First-principles data

an isolated pair of neutral Na and Pt atoms, lowest electronic state found, head-on collision, by centre-of-mass energy | scalar-relativistic PBE0 (remark: not checked against measurements) | minimum internuclear distance at a collision energy of 300 eV 0.764 Å | minimum internuclear distance at a collision energy of 1000 eV 0.539 Å | minimum internuclear distance at a collision energy of 3000 eV 0.3709 Å
an isolated pair of neutral Rb and Sb atoms, lowest electronic state found, head-on collision, by centre-of-mass energy | scalar-relativistic r2SCAN (remark: not checked against measurements) | minimum internuclear distance at a collision energy of 1 eV 2.457 Å | minimum internuclear distance at a collision energy of 3 eV 2.200 Å | minimum internuclear distance at a collision energy of 10 eV 1.858 Å | minimum internuclear distance at a collision energy of 30 eV 1.553 Å | minimum internuclear distance at a collision energy of 100 eV 1.223 Å | minimum internuclear distance at a collision energy of 300 eV 0.943 Å
single gas-phase pair of neutral Se and Br atoms, head-on approach along the lowest potential curve found, at the stated c.m. energy | scalar-relativistic r2SCAN (remark: not checked against measurements) | minimum internuclear distance at a collision energy of 1 eV 1.803 Å | minimum internuclear distance at a collision energy of 3 eV 1.725 Å | minimum internuclear distance at a collision energy of 10 eV 1.570 Å | minimum internuclear distance at a collision energy of 30 eV 1.362 Å | minimum internuclear distance at a collision energy of 100 eV 1.087 Å | minimum internuclear distance at a collision energy of 300 eV 0.834 Å
single gas-phase pair of neutral Mn and Ru atoms, head-on approach along the lowest potential curve found, at the stated c.m. energy | scalar-relativistic ωB97M-V (remark: not checked against measurements) | minimum internuclear distance at a collision energy of 1 eV 1.794 Å | minimum internuclear distance at a collision energy of 3 eV 1.619 Å | minimum internuclear distance at a collision energy of 10 eV 1.411 Å | minimum internuclear distance at a collision energy of 30 eV 1.225 Å | minimum internuclear distance at a collision energy of 100 eV 1.003 Å | minimum internuclear distance at a collision energy of 300 eV 0.799 Å
an isolated pair of neutral Y and Cs atoms, lowest electronic state found, head-on collision, by centre-of-mass energy | scalar-relativistic CCSD(T) (remark: not checked against measurements; less sure, as one determinant describes the pair poorly) | minimum internuclear distance at a collision energy of 1 eV 2.658 Å | minimum internuclear distance at a collision energy of 3 eV 2.344 Å
an isolated pair of neutral As and Mo atoms, lowest electronic state found, head-on collision, by centre-of-mass energy | scalar-relativistic PBE0 (remark: not checked against measurements) | minimum internuclear distance at a collision energy of 1000 eV 0.621 Å | minimum internuclear distance at a collision energy of 3000 eV 0.4465 Å
single gas-phase pair of neutral Rb and Te atoms, head-on approach along the lowest potential curve found, at the stated c.m. energy | scalar-relativistic MP2 (remark: not checked against measurements) | minimum internuclear distance at a collision energy of 1 eV 2.301 Å | minimum internuclear distance at a collision energy of 3 eV 2.153 Å | minimum internuclear distance at a collision energy of 10 eV 1.879 Å | minimum internuclear distance at a collision energy of 30 eV 1.571 Å | minimum internuclear distance at a collision energy of 100 eV 1.239 Å | minimum internuclear distance at a collision energy of 300 eV 0.951 Å
an isolated pair of neutral Mn and Pt atoms, lowest electronic state found, head-on collision, by centre-of-mass energy | scalar-relativistic PBE0 (remark: not checked against measurements) | minimum internuclear distance at a collision energy of 300 eV 0.859 Å | minimum internuclear distance at a collision energy of 1000 eV 0.646 Å | minimum internuclear distance at a collision energy of 3000 eV 0.4673 Å
single gas-phase pair of neutral Zn and Ge atoms, head-on approach along the lowest potential curve found, at the stated c.m. energy | scalar-relativistic r2SCAN (remark: not checked against measurements) | minimum internuclear distance at a collision energy of 1000 eV 0.568 Å | minimum internuclear distance at a collision energy of 3000 eV 0.3963 Å
single gas-phase pair of neutral Sc and Br atoms, head-on approach along the lowest potential curve found, at the stated c.m. energy | scalar-relativistic MP2 (remark: not checked against measurements) | minimum internuclear distance at a collision energy of 3000 eV 0.3767 Å
single gas-phase pair of neutral Br and Ta atoms, head-on approach along the lowest potential curve found, at the stated c.m. energy | scalar-relativistic CCSD(T) (remark: not checked against measurements; lacks spin-orbit coupling, which matters here) | minimum internuclear distance at a collision energy of 30 eV 1.436 Å | minimum internuclear distance at a collision energy of 100 eV 1.166 Å
an isolated pair of neutral H and Ta atoms, lowest electronic state found, head-on collision, by centre-of-mass energy | scalar-relativistic Hartree-Fock (remark: not checked against measurements; lacks spin-orbit coupling, which matters here) | minimum internuclear distance at a collision energy of 1 eV 1.288 Å | minimum internuclear distance at a collision energy of 3 eV 1.190 Å | minimum internuclear distance at a collision energy of 10 eV 0.999 Å | minimum internuclear distance at a collision energy of 30 eV 0.775 Å | minimum internuclear distance at a collision energy of 100 eV 0.544 Å
single gas-phase pair of neutral Na and W atoms, head-on approach along the lowest potential curve found, at the stated c.m. energy | scalar-relativistic CCSD(T) (remark: not checked against measurements) | minimum internuclear distance at a collision energy of 300 eV 0.739 Å | minimum internuclear distance at a collision energy of 1000 eV 0.527 Å | minimum internuclear distance at a collision energy of 3000 eV 0.362 Å
single gas-phase pair of neutral Cu and Ba atoms, head-on approach along the lowest potential curve found, at the stated c.m. energy | scalar-relativistic PBE0 (remark: not checked against measurements) | minimum internuclear distance at a collision energy of 1 eV 2.042 Å | minimum internuclear distance at a collision energy of 3 eV 1.877 Å | minimum internuclear distance at a collision energy of 10 eV 1.623 Å | minimum internuclear distance at a collision energy of 30 eV 1.373 Å | minimum internuclear distance at a collision energy of 100 eV 1.099 Å | minimum internuclear distance at a collision energy of 300 eV 0.874 Å
free pair of neutral silicon atoms, head-on approach along the lowest potential curve found, at the stated c.m. energy | scalar-relativistic r2SCAN (remark: not checked against measurements) | minimum internuclear distance at a collision energy of 1 eV 1.628 Å | minimum internuclear distance at a collision energy of 3 eV 1.548 Å | minimum internuclear distance at a collision energy of 10 eV 1.377 Å | minimum internuclear distance at a collision energy of 30 eV 1.137 Å | minimum internuclear distance at a collision energy of 100 eV 0.834 Å | minimum internuclear distance at a collision energy of 300 eV 0.606 Å
single gas-phase pair of neutral Al and Kr atoms, head-on approach along the lowest potential curve found, at the stated c.m. energy | scalar-relativistic Hartree-Fock (remark: not checked against measurements) | minimum internuclear distance at a collision energy of 1000 eV 0.4974 Å | minimum internuclear distance at a collision energy of 3000 eV 0.3241 Å
an isolated pair of neutral Y and Sn atoms, lowest electronic state found, head-on collision, by centre-of-mass energy | scalar-relativistic PBE0 (remark: not checked against measurements) | minimum internuclear distance at a collision energy of 1 eV 2.148 Å | minimum internuclear distance at a collision energy of 3 eV 2.021 Å | minimum internuclear distance at a collision energy of 10 eV 1.791 Å | minimum internuclear distance at a collision energy of 30 eV 1.527 Å | minimum internuclear distance at a collision energy of 100 eV 1.213 Å | minimum internuclear distance at a collision energy of 300 eV 0.941 Å
single gas-phase pair of neutral N and Hf atoms, head-on approach along the lowest potential curve found, at the stated c.m. energy | scalar-relativistic MP2 (remark: not checked against measurements) | minimum internuclear distance at a collision energy of 300 eV 0.654 Å | minimum internuclear distance at a collision energy of 1000 eV 0.4549 Å | minimum internuclear distance at a collision energy of 3000 eV 0.3066 Å
single gas-phase pair of neutral Fe and Re atoms, head-on approach along the lowest potential curve found, at the stated c.m. energy | scalar-relativistic ωB97M-V (remark: not checked against measurements) | minimum internuclear distance at a collision energy of 300 eV 0.846 Å | minimum internuclear distance at a collision energy of 1000 eV 0.641 Å | minimum internuclear distance at a collision energy of 3000 eV 0.4649 Å
single gas-phase pair of neutral Kr and Bi atoms, head-on approach along the lowest potential curve found, at the stated c.m. energy | scalar-relativistic LDA (remark: not checked against measurements; lacks spin-orbit coupling, which matters here) | minimum internuclear distance at a collision energy of 1 eV 2.630 Å | minimum internuclear distance at a collision energy of 3 eV 2.221 Å | minimum internuclear distance at a collision energy of 10 eV 1.884 Å | minimum internuclear distance at a collision energy of 30 eV 1.582 Å | minimum internuclear distance at a collision energy of 100 eV 1.253 Å
an isolated pair of neutral Kr and La atoms, lowest electronic state found, head-on collision, by centre-of-mass energy | scalar-relativistic LDA (remark: not checked against measurements) | minimum internuclear distance at a collision energy of 1000 eV 0.693 Å | minimum internuclear distance at a collision energy of 3000 eV 0.4897 Å
an isolated pair of neutral O and Ga atoms, lowest electronic state found, head-on collision, by centre-of-mass energy | scalar-relativistic PBE0 (remark: not checked against measurements) | minimum internuclear distance at a collision energy of 1 eV 1.305 Å | minimum internuclear distance at a collision energy of 3 eV 1.260 Å | minimum internuclear distance at a collision energy of 10 eV 1.157 Å | minimum internuclear distance at a collision energy of 30 eV 1.006 Å | minimum internuclear distance at a collision energy of 100 eV 0.789 Å | minimum internuclear distance at a collision energy of 300 eV 0.579 Å
single gas-phase pair of neutral Al and Fe atoms, head-on approach along the lowest potential curve found, at the stated c.m. energy | scalar-relativistic MP2 (remark: not checked against measurements; less sure, as one determinant describes the pair poorly; far from CCSD(T), as second order isn't enough) | minimum internuclear distance at a collision energy of 10 eV 1.344 Å
single gas-phase pair of neutral Ca and Se atoms, head-on approach along the lowest potential curve found, at the stated c.m. energy | scalar-relativistic MP2 (remark: not checked against measurements; less sure, as one determinant describes the pair poorly) | minimum internuclear distance at a collision energy of 30 eV 1.344 Å
single gas-phase pair of neutral Fe and Ba atoms, head-on approach along the lowest potential curve found, at the stated c.m. energy | scalar-relativistic MP2 (remark: not checked against measurements) | minimum internuclear distance at a collision energy of 100 eV 1.073 Å | minimum internuclear distance at a collision energy of 300 eV 0.858 Å | minimum internuclear distance at a collision energy of 1000 eV 0.625 Å | minimum internuclear distance at a collision energy of 3000 eV 0.4492 Å
single gas-phase pair of neutral Ar and La atoms, head-on approach along the lowest potential curve found, at the stated c.m. energy | scalar-relativistic Hartree-Fock (remark: not checked against measurements) | minimum internuclear distance at a collision energy of 1000 eV 0.600 Å | minimum internuclear distance at a collision energy of 3000 eV 0.4101 Å
single gas-phase pair of neutral B and Cs atoms, head-on approach along the lowest potential curve found, at the stated c.m. energy | scalar-relativistic Hartree-Fock (remark: not checked against measurements) | minimum internuclear distance at a collision energy of 3000 eV 0.2605 Å
single gas-phase pair of neutral As and Pd atoms, head-on approach along the lowest potential curve found, at the stated c.m. energy | scalar-relativistic Hartree-Fock (remark: not checked against measurements) | minimum internuclear distance at a collision energy of 1 eV 1.969 Å | minimum internuclear distance at a collision energy of 3 eV 1.812 Å | minimum internuclear distance at a collision energy of 10 eV 1.591 Å | minimum internuclear distance at a collision energy of 30 eV 1.365 Å | minimum internuclear distance at a collision energy of 100 eV 1.114 Å | minimum internuclear distance at a collision energy of 300 eV 0.882 Å
free pair of neutral iridium atoms, head-on approach along the lowest potential curve found, at the stated c.m. energy | scalar-relativistic r2SCAN (remark: not checked against measurements; lacks spin-orbit coupling, which matters here) | minimum internuclear distance at a collision energy of 1 eV 1.782 Å | minimum internuclear distance at a collision energy of 3 eV 1.728 Å | minimum internuclear distance at a collision energy of 10 eV 1.608 Å | minimum internuclear distance at a collision energy of 30 eV 1.442 Å | minimum internuclear distance at a collision energy of 100 eV 1.222 Å | minimum internuclear distance at a collision energy of 300 eV 1.005 Å
single gas-phase pair of neutral Ag and Bi atoms, head-on approach along the lowest potential curve found, at the stated c.m. energy | scalar-relativistic r2SCAN (remark: not checked against measurements; lacks spin-orbit coupling, which matters here) | minimum internuclear distance at a collision energy of 1 eV 2.089 Å | minimum internuclear distance at a collision energy of 3 eV 1.978 Å | minimum internuclear distance at a collision energy of 10 eV 1.780 Å | minimum internuclear distance at a collision energy of 30 eV 1.553 Å | minimum internuclear distance at a collision energy of 100 eV 1.281 Å
single gas-phase pair of neutral B and Pd atoms, head-on approach along the lowest potential curve found, at the stated c.m. energy | scalar-relativistic MP2 (remark: not checked against measurements; less sure, as one determinant describes the pair poorly) | minimum internuclear distance at a collision energy of 100 eV 0.786 Å
an isolated pair of neutral Sr and Re atoms, lowest electronic state found, head-on collision, by centre-of-mass energy | scalar-relativistic LDA (remark: not checked against measurements) | minimum internuclear distance at a collision energy of 300 eV 0.939 Å | minimum internuclear distance at a collision energy of 1000 eV 0.698 Å | minimum internuclear distance at a collision energy of 3000 eV 0.514 Å